{"formula": "TaVMoGa₄", "sg": "I4̄m2", "xc": "PET-OMAD-S (machine-learned potential)", "formation energy per atom [eV atom⁻¹]": -0.17}
{"formula": "Sc2SbS", "sg": "Pmmn", "xc": "PBEsol", "remark": "without LO-TO splitting", "highest Γ-point phonon frequency [cm-1]": 292}
{"formula": "C₆H₂I₂N₂O", "sg": "P2₁2₁2₁", "xc": "LDA", "remark": "doubtful: the result may have an error that comes from the set-up or the analysis", "m_e* [m_0]": 6.63}
{"formula": "ScTi₂VO₆", "sg": "R3", "case": "R3 order with 88% unlike pairs", "xc": "mBEEF", "remark": "doubtful: it includes the strain energy of another functional's geometry", "energy relative to the R3 ordering with 100% unlike pairs [meV atom⁻¹]": 5.437}
{"formula": "PtS", "sg": "P4₂/m", "xc": "GFN1-xTB (tight binding)", "remark": "doubtful", "hole effective mass (harmonic mean over directions) [m_0]": 0.744}
{"formula": "Np2Rh2Sn", "sg": "P4/mbm", "xc": "optPBE-vdW", "V/N [Å³/atom]": 21.2}
{"formula": "In₄S₂SeTe₃", "sg": "Imm2", "case": "on the lattice of Sb4S2SeTe3", "xc": "r2SCAN", "density of states within about 0.2 eV of the Fermi energy [states/eV per atom]": 0.449}
{"formula": "Sc₅Al₃", "sg": "P4/mmm", "xc": "AM05", "remark": "doubtful: it includes the strain energy of another functional's geometry", "formation energy per atom [eV atom⁻¹]": -0.36}